DFT results

When an ordered alloy formed by replacing 1 out of every 8 As atoms with Se in gallium monoarsenide (space group F-43m) (neutral Ga8As7Se cell of symmetry F-43m) is calculated with r²SCAN (remark: good to about 1 Å³), the solute-induced change in volume ΔV per atom of selenium, referenced to the pure matrix is 8.7 Å³.